r²SCAN predicts that tetragonal YFeSi (space group P4/nmm, no. 129) has a N(E) within ~0.2 eV of E_F of 0.761 states/eV per atom.